DFT results

Ca2Ir4Ga3Sn (space group #115), neutral Ga self-interstitial, 30-atom supercell | r2SCAN meta-GGA | largest atomic shift in the host crystal: 0.577 Å
KSO4 (space group #2), neutral O self-interstitial, 24-atom supercell | r2SCAN meta-GGA | largest atomic shift in the host crystal: 0.925 Å
La7YCo3 (space group #143), neutral O interstitial defect, 33-atom supercell | DFT (PBEsol) | largest atomic shift in the host crystal: 0.739 Å
WMo3 (space group #223), neutral H interstitial defect, 32-atom supercell | r2SCAN meta-GGA | largest atomic shift in the host crystal: 0.067 Å
La2NiPtO6 (space group #12), neutral H interstitial defect, 30-atom supercell | HSE06 hybrid DFT (remark: not the ground state) | largest atomic shift in the host crystal: 0.365 Å
ScMnFe2C (space group #123), neutral H interstitial defect, 40-atom supercell | DFT (PBEsol) | largest atomic shift in the host crystal: 0.107 Å
NaZr2TiF11 (space group C2/m), neutral Ti interstitial, 30-atom cell | r2SCAN meta-GGA (remark: doubtful) | largest atomic shift in the host crystal: 1.415 Å
Ge4SSe3 (space group #6), neutral Se self-interstitial, 32-atom supercell | r2SCAN+rVV10 | largest atomic shift in the host crystal: 0.930 Å